DFT results

CrMoSe<sub>2</sub>S<sub>2</sub> in Pmc2<sub>1</sub>, #26
functional: r2SCAN+rVV10
formation energy: -0.72 eV atom⁻¹

Sc<sub>3</sub>C<sub>4</sub> in P4/mnc, #128
functional: DFT (r2SCAN)
formation energy: -0.55 eV atom⁻¹

BiKP2S6 in P2_1, no. 4
functional: DFT (r2SCAN)
formation energy: -0.63 eV atom⁻¹

W2TeSeS2 in Amm2, orthorhombic
functional: r2SCAN+rVV10
formation energy: -0.62 eV atom⁻¹